Relaxed structures from a DFT study of an ordered monolayer of the phosphonic acid C12H24F3O3P (R-PO(OH)2 → RPO3H* + H*, R = 12,12,12-trifluorododecyl, H* on a surface anion) on bare anatase TiO2(101)

They can include metastable forms, forms that only their symmetry keeps from distorting, and reference structures, such as a clean host or a free molecule. Many lattices were held, and may come from another functional. Learned potentials proposed many of the starting structures, and made any amorphous part.

A slab (36 C, 9 F, 72 H, 73 O, 3 P and 32 Ti atoms), relaxed in rev-vdW-DF2 with the first 24 atoms held:
225
Lattice="-13.2127 5.1237 0 -1.8875 -5.1237 0 0 0 48" pbc="T T F"
O -5.665 -3.598 1
O -1.889 -3.598 1
O -11.327 1.525 1
O -7.552 1.525 1
O -7.552 -1.496 1.66
O -3.777 -1.497 1.66
O -13.214 3.627 1.66
O -9.44 3.627 1.66
Ti -9.439 -2.004 1.879
Ti -5.664 -2.004 1.879
Ti -1.889 -2.004 1.879
Ti -11.326 3.12 1.879
Ti -1.89 -4.779 2.408
O -13.214 -0.04 2.402
O -9.439 -0.041 2.402
O -5.664 -0.041 2.402
O -1.889 -0.04 2.402
Ti -11.327 0.345 2.408
Ti -7.552 0.345 2.408
Ti -3.777 0.345 2.408
O -5.664 -2.953 3.378
O -1.889 -2.953 3.378
O -11.327 2.171 3.378
O -7.552 2.171 3.378
O -11.33 -0.089 4.487
O -7.549 -0.087 4.471
O -3.771 -0.09 4.481
O -13.208 5.033 4.491
Ti -5.655 -3.473 5.315
Ti -1.878 -3.483 5.329
Ti -11.327 1.647 5.328
Ti -7.558 1.665 5.308
O -3.771 -3.058 5.4
O -13.211 2.069 5.406
O -9.44 2.07 5.401
O -5.661 2.067 5.392
O -9.439 -1.555 5.971
O -5.657 -1.556 5.978
O -1.883 -1.557 5.985
O -11.325 3.566 5.996
Ti -11.332 -1.185 6.089
Ti -7.548 -1.198 6.053
Ti -3.768 -1.198 6.075
Ti -13.214 3.934 6.098
O -1.886 -4.49 6.904
O -11.33 0.633 6.897
O -7.555 0.637 6.874
O -3.767 0.632 6.885
O -7.553 -1.568 8.014
O -3.748 -1.57 8.048
O -13.214 3.553 8.066
O -9.43 3.558 8.055
Ti -1.869 -4.905 8.848
Ti -11.327 0.231 8.842
Ti -3.758 0.238 8.799
Ti -7.566 0.272 8.774
O -9.439 0.641 8.935
O -5.659 0.636 8.906
O -13.21 0.629 8.958
O -1.877 0.63 8.956
O -5.648 -3.004 9.513
O -11.326 2.119 9.542
O -1.878 -3.014 9.574
Ti -7.536 -2.646 9.605
O -7.549 2.109 9.554
Ti -3.76 -2.642 9.678
Ti -13.207 2.495 9.712
Ti -9.446 2.505 9.69
O -11.328 -0.799 10.439
O -7.554 -0.803 10.361
O -3.795 -0.787 10.416
O -13.207 4.312 10.448
O -3.757 -2.961 11.629
O -9.503 2.142 11.619
O -5.596 2.16 11.565
O -13.171 2.126 11.659
Ti -7.614 -1.065 12.23
Ti -3.791 -1.073 12.32
Ti -11.347 -1.147 12.414
O -9.458 -0.767 12.444
Ti -13.181 3.981 12.421
O -13.208 -0.716 12.497
O -5.676 -0.749 12.468
O -1.88 -0.702 12.462
O -7.557 0.787 12.805
Ti -5.694 1.112 13.129
O -1.879 -4.386 13.206
Ti -3.738 -4.02 13.243
O -3.816 0.728 13.152
O -11.292 0.696 13.287
Ti -13.191 1.192 13.35
Ti -9.433 1.163 13.269
O -7.598 -2.2 13.891
O -3.79 -2.142 13.947
O -13.213 2.935 14.003
O -9.446 2.887 13.981
H -7.858 -1.968 14.809
H -4.369 -2.012 14.761
O -8.786 0.426 15.066
O -6.162 0.606 15.144
O -13.218 0.493 15.24
O -2.035 0.655 15.155
H -9.827 3.306 15.324
H -13.001 3.431 15.457
P -7.497 0.34 15.893
O -5.259 -2.47 16.057
H -4.658 0.251 16.277
O -10.132 3.605 16.286
P -4.644 -3.836 16.362
H -6.515 -1.65 16.357
P -13.241 -0.542 16.354
O -12.712 3.784 16.385
O -7.411 -1.142 16.478
O -3.867 0.271 16.886
H -7.9 2.452 16.854
H -2.532 -3.329 17.075
C -7.697 1.456 17.289
H -11.377 1.416 17.503
C -3.408 -3.679 17.655
H -5.609 1.791 17.706
H -8.63 1.141 17.791
C -13.146 0.234 17.967
H -1.264 0.441 18.036
H -13.894 1.043 17.95
H -4.228 -1.794 18.329
C -11.771 0.807 18.336
C -6.52 1.534 18.263
H -11.054 -0.021 18.493
H -1.738 -1.817 18.648
H -13.483 -0.503 18.717
H -6.336 0.548 18.727
C -3.713 -2.666 18.766
H -9.053 -1.621 18.878
H -6.615 -1.753 19.286
C -6.733 2.595 19.346
H -10.051 2.789 19.3
C -2.424 -2.185 19.437
H -12.572 2.508 19.389
H -4.397 -3.107 19.513
C -11.882 1.667 19.597
H -1.907 -3.039 19.916
C -7.318 -2.143 20.046
H -3.152 -0.225 19.989
C -10.554 2.221 20.108
H -7.475 2.242 20.085
H -0.646 -0.238 20.3
H -12.362 1.077 20.405
H -9.873 1.383 20.359
H -6.838 -3.048 20.469
C -2.635 -1.079 20.47
H -8.059 -0.233 20.739
H -5.566 -0.161 20.958
C -7.504 -1.102 21.149
H -10.788 -0.877 21.1
C -1.323 -0.606 21.099
H -11.413 3.955 21.079
H -3.314 -1.436 21.267
C -10.734 3.118 21.336
H -0.806 -1.474 21.552
H -3.882 -3.76 21.71
C -6.189 -0.614 21.754
H -8.145 -1.52 21.948
C -11.316 -1.441 21.894
H -14.574 1.254 21.988
H -5.613 -1.484 22.129
H -11.253 2.546 22.131
C -1.492 0.484 22.157
H -8.754 2.848 22.171
H -6.987 1.243 22.529
H -4.492 1.436 22.672
C -2.055 -4.208 22.785
H -12.193 0.302 22.832
C -6.376 0.391 22.891
H -9.686 0.596 22.901
H -2.171 0.123 22.953
C -11.522 -0.535 23.108
H -14.782 0.031 23.245
H -2.657 -2.212 23.383
C -5.062 0.918 23.467
H -6.967 -0.082 23.699
C -10.22 0.023 23.683
H -13.367 2.729 23.667
C -2.192 -3.108 23.837
H -4.435 0.063 23.786
H -12.055 -1.102 23.898
H -9.551 -0.817 23.955
H -7.789 -2.414 24.352
H -5.298 -2.153 24.478
C -14.062 2.39 24.463
H -2.882 -3.44 24.634
H -11.081 1.761 24.639
C -5.263 1.856 24.657
H -8.635 2.11 24.815
C -10.437 0.905 24.912
H -13.606 1.48 24.896
H -1.333 -0.721 25.125
C -5.839 -2.741 25.241
H -5.823 1.325 25.448
H -12.067 4.076 25.431
H -5.191 -3.593 25.509
C -0.944 -1.663 25.55
C -9.131 1.419 25.52
H -10.995 0.331 25.677
H -8.441 0.572 25.672
H -6.674 -0.987 26.246
F -4.007 -0.7 26.229
C -12.787 3.702 26.182
H -1.657 -1.979 26.327
C -6.073 -1.88 26.485
H -12.388 2.758 26.59
F -9.344 -1.573 26.681
H -10.03 2.99 26.753
C -9.362 2.12 26.861
F -2.017 -4.355 26.967
C -4.798 -1.399 27.123
H -6.622 -2.446 27.256
C -12.79 4.69 27.32
C -8.098 2.635 27.494
F -4.027 -2.423 27.592
H -9.828 1.431 27.586
F -13.391 -0.16 27.738
F -7.189 1.641 27.74
F -5.029 -0.554 28.169
F -13.475 4.242 28.405
F -10.218 -1.854 28.676

A slab (36 C, 9 F, 72 H, 73 O, 3 P and 32 Ti atoms), relaxed in rev-vdW-DF2 with the first 24 atoms held:
225
Lattice="-9.4376 -5.1237 0 5.6626 -5.1237 0 0 0 48" pbc="T T F"
O -3.777 -8.722 1
O -5.665 -3.598 1
O -1.889 -3.598 1
O 1.886 -3.598 1
O -5.664 -6.62 1.66
O -1.889 -6.62 1.66
O 1.886 -6.62 1.66
O -0.002 -1.496 1.66
Ti -3.776 -7.128 1.879
Ti -0.001 -7.128 1.879
Ti -1.889 -2.004 1.879
Ti 1.886 -2.004 1.879
Ti -3.777 -9.903 2.408
O -7.552 -5.164 2.402
O -3.777 -5.164 2.402
O -0.002 -5.164 2.402
O 3.773 -5.164 2.402
Ti -5.665 -4.779 2.408
Ti -1.89 -4.779 2.408
Ti 1.885 -4.779 2.408
O -3.776 -8.077 3.378
O -0.001 -8.077 3.378
O -1.889 -2.953 3.378
O 1.886 -2.953 3.378
O -5.662 -5.215 4.487
O -1.89 -5.216 4.48
O 1.888 -5.213 4.482
O -0.002 -0.089 4.48
Ti -3.779 -8.586 5.33
Ti -5.663 -3.48 5.325
Ti -1.884 -3.472 5.319
Ti 1.888 -3.475 5.315
O -5.666 -8.172 5.394
O -1.889 -8.179 5.394
O -3.773 -3.056 5.396
O 0.001 -3.054 5.397
O -7.552 -6.679 5.986
O -3.776 -6.684 5.995
O -0.001 -6.681 5.981
O -1.885 -1.562 5.987
Ti -5.669 -6.313 6.093
Ti -1.884 -6.32 6.07
Ti 1.887 -6.325 6.082
Ti 0.001 -1.178 6.06
O -3.782 -9.611 6.89
O -5.663 -4.487 6.897
O -1.886 -4.498 6.885
O 1.898 -4.489 6.889
O 1.876 -6.697 8.037
O 0.01 -1.557 8.04
O -5.672 -6.693 8.055
O -1.878 -6.702 8.05
Ti -3.782 -9.993 8.84
Ti -5.667 -4.899 8.836
Ti -1.875 -4.885 8.805
Ti 1.892 -4.888 8.798
O -7.553 -4.478 8.933
O -3.774 -4.509 8.939
O 0.009 -4.487 8.921
O 3.772 -4.483 8.943
O -1.883 -3.01 9.496
O -3.776 -8.127 9.554
O 0.002 -8.145 9.579
O 1.884 -3.017 9.572
Ti 0.004 -2.608 9.62
Ti -1.885 -7.759 9.668
Ti -5.672 -7.749 9.704
Ti -3.769 -2.665 9.673
O -5.688 -5.921 10.431
O -1.862 -5.92 10.418
O 1.894 -5.947 10.396
O 0.004 -0.797 10.426
O -5.63 -8.094 11.628
O -1.916 -8.102 11.648
O -3.707 -3.006 11.609
O -0.08 -2.979 11.573
Ti -1.834 -6.21 12.328
Ti 1.91 -6.241 12.284
Ti -5.654 -6.251 12.399
O 0.021 -5.881 12.445
O -3.762 -5.837 12.425
Ti -0.045 -1.111 12.401
O 3.771 -5.884 12.5
O -7.563 -5.82 12.484
O 1.895 -4.349 12.892
Ti 0.052 -3.918 13.141
O -3.822 -9.536 13.235
O -5.657 -4.404 13.181
O -1.829 -4.445 13.229
Ti -1.901 -9.131 13.253
Ti -3.768 -4.055 13.26
Ti 3.749 -3.919 13.316
O -3.831 -2.232 13.915
O 0.051 -2.239 13.937
O -5.653 -7.294 13.978
O -1.875 -7.302 13.968
H 1.837 -7.084 14.902
H -1.749 -6.85 14.863
O -3.693 -4.642 15.172
O -7.591 -4.525 15.183
O 3.223 -4.541 15.157
O 0.666 -4.682 15.269
H 0.337 -1.765 15.311
H -5.94 -6.736 15.392
H -0.202 -5.155 15.673
O -1.495 -5.735 16.043
P 2.056 -5.021 16.029
O 0.617 -1.392 16.249
O 2.051 -6.523 16.302
O -6.241 -6.372 16.318
P -7.589 -5.556 16.298
P -2.599 -4.691 16.262
O -1.859 -3.295 16.352
H -2.465 -2.477 16.359
H 2.495 -3.151 17.424
H -3.804 -8.707 17.454
C 2.078 -4.154 17.605
H 0.02 -3.543 17.58
H -4.869 -3.394 17.646
H -4.116 -5.809 17.738
C -3.403 -4.975 17.859
C -7.689 -4.76 17.904
H -6.955 -3.935 17.877
H 2.803 -4.707 18.23
C -3.423 -9.354 18.267
H 5.315 -5.082 18.341
C 0.703 -4.056 18.272
C -4.091 -3.704 18.367
H -3.361 -2.878 18.373
H 0.286 -5.064 18.451
H -2.606 -5.297 18.555
H -7.339 -5.485 18.662
H -1.122 -2.25 19.216
H -5.241 -7.487 19.269
H -0.438 -7.324 19.416
H 1.37 -2.362 19.433
H -2.724 -7.701 19.475
C -3.395 -8.575 19.586
C 0.744 -3.263 19.578
H -5.441 -4.607 19.824
C -4.689 -3.797 19.768
C -0.645 -2.821 20.037
C -4.768 -8.097 20.064
H 1.104 -6.791 20.084
C 0.338 -7.586 20.162
H 4.007 -3.847 20.214
H -1.286 -3.709 20.204
H -2.939 -9.209 20.374
H 1.241 -3.85 20.377
H -3.896 -4.061 20.495
H 3.218 -6.003 20.918
H -6.571 -6.232 21.063
H -1.707 -5.993 21.144
H 0.057 -1.099 21.135
H -4.046 -6.404 21.201
C -0.613 -1.967 21.301
C -4.701 -7.282 21.358
C -0.273 -7.558 21.559
H -1.029 -8.362 21.651
C -1.985 -1.461 21.743
H -0.169 -5.409 21.795
C -6.065 -6.809 21.863
C -0.922 -6.215 21.894
H -2.657 -2.323 21.92
H -4.211 -7.888 22.147
H 2.725 -2.562 22.055
H -0.153 -2.546 22.127
H 0.509 -7.784 22.31
H 1.894 -4.642 22.693
H -7.849 -4.884 22.831
H 4.41 -4.857 22.813
H -5.338 -5.071 22.926
H -2.983 -4.619 22.909
C 3.747 -5.724 23.002
C -5.983 -5.948 23.125
C -1.53 -6.177 23.293
H -2.28 -6.987 23.384
C 2.391 -5.223 23.496
C -7.346 -5.467 23.628
C -2.19 -4.846 23.65
H -1.448 -4.029 23.566
H 1.731 -6.088 23.703
H -8 -6.34 23.817
H -1.429 -1.18 23.811
H -5.48 -6.521 23.927
H -0.743 -6.403 24.039
H 3.167 -3.496 24.539
H 0.661 -3.262 24.543
H -3.426 -8.612 24.646
H -6.603 -3.743 24.707
H -4.293 -3.334 24.726
C 2.518 -4.366 24.754
C -7.254 -4.617 24.896
H -3.516 -5.685 25.131
C -2.788 -4.857 25.055
C 1.177 -3.878 25.303
C -2.953 -9.26 25.407
C -3.475 -3.547 25.439
H -2.757 -2.714 25.363
H -3.623 -10.123 25.546
H 3.037 -4.948 25.537
H 0.527 -4.744 25.509
H -6.753 -5.205 25.689
H -1.99 -5.075 25.789
F -0.723 -1.922 26.338
F -4.875 -7.282 26.435
F 0.089 -6.943 26.446
H 1.96 -2.157 26.392
H -2.22 -7.581 26.6
C 1.366 -3.065 26.585
C -2.824 -8.492 26.726
H -4.83 -4.374 26.938
C -4.038 -3.611 26.861
C 0.077 -2.625 27.218
C -4.144 -8.07 27.31
C 1.038 -7.432 27.329
H 1.909 -3.653 27.343
H -2.329 -9.111 27.494
F 1.978 -6.443 27.451
F -4.948 -9.13 27.625
H -3.25 -3.881 27.582
F -0.682 -3.679 27.657
F 0.279 -1.806 28.29
F -3.994 -7.329 28.447
F 0.414 -7.541 28.536

A slab (36 C, 9 F, 72 H, 73 O, 3 P and 32 Ti atoms), relaxed in rev-vdW-DF2 with the first 24 atoms held:
225
Lattice="-13.2127 5.1237 0 -1.8875 -5.1237 0 0 0 48" pbc="T T F"
O -5.665 -3.598 1
O -1.889 -3.598 1
O -11.327 1.525 1
O -7.552 1.525 1
O -7.552 -1.496 1.66
O -3.777 -1.497 1.66
O -13.214 3.627 1.66
O -9.44 3.627 1.66
Ti -9.439 -2.004 1.879
Ti -5.664 -2.004 1.879
Ti -1.889 -2.004 1.879
Ti -11.326 3.12 1.879
Ti -1.89 -4.779 2.408
O -13.214 -0.04 2.402
O -9.439 -0.041 2.402
O -5.664 -0.041 2.402
O -1.889 -0.04 2.402
Ti -11.327 0.345 2.408
Ti -7.552 0.345 2.408
Ti -3.777 0.345 2.408
O -5.664 -2.953 3.378
O -1.889 -2.953 3.378
O -11.327 2.171 3.378
O -7.552 2.171 3.378
O -11.331 -0.088 4.488
O -7.552 -0.085 4.47
O -3.768 -0.09 4.48
O -13.21 5.033 4.492
Ti -5.658 -3.477 5.322
Ti -1.885 -3.47 5.322
Ti -11.325 1.659 5.325
Ti -7.551 1.655 5.317
O -3.769 -3.06 5.404
O -13.212 2.076 5.399
O -9.443 2.073 5.402
O -5.662 2.067 5.392
O -9.443 -1.553 5.973
O -5.658 -1.555 5.97
O -1.882 -1.557 5.99
O -11.326 3.565 6.001
Ti -11.324 -1.184 6.076
Ti -7.548 -1.194 6.058
Ti -3.776 -1.191 6.08
Ti -13.214 3.936 6.088
O -1.871 -4.488 6.901
O -11.339 0.64 6.896
O -7.557 0.636 6.876
O -3.772 0.63 6.888
O -7.551 -1.574 8.003
O -3.76 -1.576 8.041
O -13.213 3.557 8.079
O -9.435 3.571 8.063
Ti -1.887 -4.88 8.822
Ti -7.548 0.233 8.805
Ti -3.764 0.218 8.823
Ti -11.326 0.255 8.825
O -5.66 0.605 8.925
O -1.874 0.625 8.936
O -9.446 0.654 8.928
O -13.211 0.644 8.969
O -5.652 -3.011 9.489
O -7.55 2.106 9.534
O -1.882 -3.013 9.576
Ti -7.542 -2.644 9.616
O -11.328 2.125 9.57
Ti -3.775 -2.639 9.68
Ti -13.212 2.493 9.706
Ti -9.429 2.496 9.662
O -11.325 -0.775 10.445
O -7.588 -0.826 10.361
O -3.737 -0.817 10.423
O -13.212 4.339 10.456
O -5.588 2.127 11.536
O -3.812 -3.027 11.612
O -9.456 2.172 11.611
O -13.217 2.17 11.687
Ti -7.491 -1.176 12.306
Ti -13.266 4.013 12.347
Ti -3.799 -1.163 12.376
Ti -11.319 -1.085 12.351
O -5.646 -0.764 12.406
O -9.431 -0.792 12.492
O -1.886 -0.786 12.532
O -13.226 -0.719 12.492
O -7.533 0.777 12.776
O -1.905 -4.37 13.183
O -11.285 0.691 13.19
O -3.806 0.679 13.206
Ti -9.35 1.073 13.15
Ti -5.67 1.181 13.213
Ti -3.829 -3.944 13.311
Ti -13.259 1.047 13.292
O -7.493 -2.211 13.889
O -3.846 -2.215 13.96
O -9.502 2.875 13.98
O -13.147 2.97 14.087
H -12.354 2.931 14.725
H -10.003 2.943 14.835
O -6.218 0.566 15.026
O -8.81 0.501 15.083
O -13.157 0.51 15.173
O -1.942 0.528 15.21
H -3.946 -1.546 15.294
H -0.876 -1.86 15.393
H -7.434 -1.814 15.467
H -10.163 -0.07 15.822
P -7.475 0.266 15.85
O -11.427 2.242 15.925
O -3.798 -1.01 16.175
P -12.076 0.903 16.231
O -1.33 -1.684 16.29
O -7.447 -1.247 16.32
P -2.336 -0.468 16.286
O -11.011 -0.281 16.326
H -7.406 2.333 16.889
C -7.424 1.312 17.312
H -12.264 4.277 17.733
H -9.527 1.102 17.799
H -6.434 1.154 17.78
H -13.673 1.633 17.792
C -2.245 0.284 17.911
C -12.853 0.896 17.852
H -2.975 1.114 17.921
H -3.128 -4.381 17.959
C -8.563 1.173 18.329
H -10.652 3.927 18.349
C -13.354 -0.451 18.387
H -4.438 -1.427 18.519
H -12.093 1.32 18.535
H -8.174 -0.927 18.719
H -1.92 -1.633 18.866
H -8.614 2.111 18.914
C -2.465 -0.695 19.076
C -8.402 -0.007 19.288
C -3.922 -1.031 19.41
H -10.483 -0.523 19.466
H -4.458 -0.106 19.698
C -13.859 -0.296 19.825
H -14.665 0.467 19.846
H -13.279 3.105 19.82
H -7.525 0.174 19.944
H -1.989 -0.27 19.978
C -9.65 -0.237 20.138
H -5.958 -2.848 20.153
H -3.433 -2.957 20.251
H -13.047 0.12 20.454
H -11.687 2.786 20.504
C -12.496 3.542 20.464
C -3.982 -2.044 20.556
H -9.959 0.714 20.617
H -9.044 -2.223 20.755
C -5.386 -2.44 21.011
H -9.619 3.106 21.143
C -9.475 -1.31 21.212
H -5.94 -1.539 21.341
H -3.425 -1.642 21.426
H -1.345 -2.918 21.778
H -0.574 -0.521 21.836
H -5.438 0.83 21.829
H -2.904 0.763 21.81
C -10.787 -1.667 21.907
C -13.061 3.764 21.867
H -8.731 -0.968 21.96
C -5.349 -3.464 22.147
H -11.236 -0.752 22.344
H -13.038 1.693 22.514
C -13.753 2.538 22.462
H -12.253 4.102 22.545
H -8.271 1.494 22.568
C -4.832 1.231 22.666
H -10.759 1.585 22.807
H -7.268 -3.003 23.033
H -4.759 -3.048 22.987
C -8.765 2.39 22.993
H -4.23 -0.715 23.405
H -6.751 -0.592 23.526
C -10.108 1.992 23.604
H -2.698 -3.818 23.779
H -1.817 -1.464 23.799
C -4.748 0.188 23.783
H -8.089 2.759 23.791
C -1.125 -2.329 23.85
H -10.625 2.893 23.985
C -6.113 -0.202 24.345
H -9.477 0.062 24.345
C -1.86 -3.53 24.445
H -11.98 0.139 24.532
H -14.395 0.719 24.468
H -13.527 3.104 24.538
H -4.117 0.578 24.604
H -6.625 0.706 24.719
C -9.99 0.965 24.729
H -5.577 -2.163 25.106
H -8.074 -1.99 25.231
C -11.343 0.572 25.325
C -6.044 -1.232 25.474
H -9.341 1.369 25.532
H -11.861 1.473 25.693
H -3.052 -2.38 25.842
C -2.384 -3.262 25.856
H -2.13 0.43 25.867
C -7.442 -1.535 26.014
H -10.734 -1.374 26.121
F -11.528 3.838 26.183
H -5.406 -0.851 26.288
H -7.936 -0.607 26.345
H -0.581 -0.222 26.425
C -3.119 -4.457 26.467
H -1.536 -2.987 26.509
C -11.197 -0.434 26.468
F -4.905 1.479 26.935
C -12.51 -0.801 27.108
C -7.457 -2.472 27.193
H -10.558 -0.03 27.272
F -6.855 2.299 27.534
F -13.116 0.263 27.712
C -3.525 -4.197 27.92
F -3.344 -0.758 27.919
H -4.26 -3.381 27.996
F -10.481 3.346 28.051
F -6.88 -1.931 28.301
H -2.649 -3.904 28.521
C -2.238 -0.28 28.588
F -1.355 -1.332 28.655
F -2.639 -0.023 29.865

A slab (24 C, 6 F, 48 H, 54 O, 2 P and 24 Ti atoms), relaxed in rev-vdW-DF2 with the first 18 atoms held:
158
Lattice="-9.4376 5.1237 0 -1.8875 -5.1237 0 0 0 48" pbc="T T F"
O -1.889 -3.598 1
O -7.552 1.525 1
O -3.777 1.525 1
O -7.552 -1.496 1.66
O -3.777 -1.496 1.66
O -9.44 3.627 1.66
Ti -5.664 -2.004 1.879
Ti -1.889 -2.004 1.879
Ti -7.551 3.12 1.879
Ti -1.89 -4.779 2.408
O -9.439 -0.04 2.402
O -5.664 -0.04 2.402
O -1.889 -0.04 2.402
Ti -7.552 0.345 2.408
Ti -3.777 0.345 2.408
O -5.664 -2.953 3.378
O -1.889 -2.953 3.378
O -7.552 2.171 3.378
O -7.552 -0.09 4.482
O -3.774 -0.09 4.478
O -9.436 5.032 4.49
Ti -1.881 -3.485 5.328
Ti -7.556 1.658 5.319
Ti -3.777 1.656 5.312
O -3.774 -3.055 5.393
O -9.438 2.072 5.397
O -5.664 2.07 5.397
O -5.663 -1.558 5.982
O -1.886 -1.558 5.991
O -7.551 3.564 5.992
Ti -7.55 -1.19 6.072
Ti -3.77 -1.2 6.065
Ti -9.44 3.934 6.101
O -1.884 -4.491 6.9
O -7.563 0.637 6.886
O -3.774 0.635 6.882
O -7.544 -1.558 8.046
O -3.777 -1.571 8.035
O -9.435 3.552 8.064
Ti -1.88 -4.92 8.847
Ti -7.565 0.264 8.809
Ti -3.781 0.259 8.786
O -1.891 0.631 8.932
O -5.665 0.661 8.912
O -9.442 0.619 8.968
O -1.883 -3.011 9.533
O -7.563 2.124 9.541
O -5.658 -3.019 9.58
Ti -3.758 -2.646 9.643
Ti -9.448 2.492 9.735
Ti -5.661 2.499 9.651
O -7.533 -0.776 10.414
O -3.805 -0.801 10.38
O -9.474 4.313 10.451
O -3.659 -2.945 11.619
O -5.737 2.173 11.589
O -9.463 2.128 11.666
Ti -7.626 -1.069 12.314
Ti -3.796 -1.066 12.26
O -9.475 -0.697 12.437
Ti -9.444 3.947 12.44
O -5.681 -0.756 12.469
O -1.888 -0.728 12.504
O -3.782 0.816 12.783
Ti -3.777 -4.004 13.213
O -7.545 0.698 13.197
Ti -5.655 1.107 13.163
O -1.924 -4.407 13.307
Ti -9.461 1.165 13.404
O -5.749 2.91 13.91
O -3.833 -2.129 13.96
O -9.417 2.912 14.021
H -4.445 -1.938 14.705
H -5.996 3.195 14.868
O -5.106 0.556 15.062
O -2.494 0.674 15.086
O -9.357 0.4 15.187
H -9.142 3.424 15.536
P -3.818 0.894 15.837
O -5.717 -2.677 16.237
O -8.159 -1.557 16.302
H -6.621 -2.244 16.35
P -9.337 -0.583 16.373
O -8.84 3.783 16.441
H -3.107 -0.953 17.149
H -7.476 1.448 17.298
C -3.774 -0.096 17.352
H -4.792 -0.501 17.482
H -3.482 -3.456 17.766
H -9.991 1.211 17.759
C -9.276 0.38 17.888
C -7.869 0.913 18.182
H -7.188 0.06 18.361
C -3.344 0.678 18.605
C -3.767 -4.01 18.681
H -9.646 -0.251 18.715
H -1.219 0.226 18.72
H -3.977 1.575 18.699
H -5.999 2.812 18.846
H -8.502 2.721 19.176
H -1.747 -2.107 19.306
C -7.851 1.852 19.388
H -3.573 0.05 19.486
C -6.441 2.322 19.735
H -4.217 -2.236 19.816
C -3.564 -3.126 19.914
H -5.813 1.435 19.942
C -2.134 -2.663 20.184
H -1.474 -3.543 20.303
H -8.299 1.342 20.265
H -6.396 -0.902 20.353
H -8.891 -0.968 20.748
H -3.937 -3.667 20.808
C -6.365 3.269 20.931
H -9.673 4.392 20.873
C -6.828 -1.396 21.246
H -2.717 -0.911 21.315
H -6.19 -2.28 21.438
C -2.043 -1.782 21.433
C -0.634 -1.283 21.748
H -6.794 2.772 21.823
H -4.918 0.568 21.886
H -9.398 2.973 21.885
H -2.434 -2.343 22.305
H -7.4 0.43 22.253
C -6.748 -0.446 22.44
H -10.063 0.628 22.449
C -5.332 0.031 22.761
H -1.219 0.498 22.831
H -4.675 -0.842 22.922
C -0.571 -0.387 22.986
H -7.174 -0.951 23.33
C -10.479 0.08 23.319
H -5.317 -3.166 23.479
H -9.823 -0.801 23.458
H -5.925 1.821 23.832
H -0.996 -0.922 23.856
C -5.273 0.94 23.99
H -8.628 2.086 23.991
C -3.859 1.408 24.335
H -1.636 -3.291 24.446
H -3.214 0.532 24.511
C -10.407 0.963 24.565
C -8.98 1.448 24.82
H -5.696 0.407 24.863
H -8.282 0.597 24.899
F -3.627 -1.855 24.977
H -6.312 -1.893 25.398
H -10.772 0.403 25.44
C -5.74 -2.819 25.575
C -4.354 -2.418 26.011
C -8.824 2.245 26.09
F -7.563 2.798 26.179
F -9.709 3.288 26.17
H -4.318 1.793 26.434
F -3.622 -3.477 26.46
F -4.377 -1.487 27.01
F -9.002 1.488 27.207
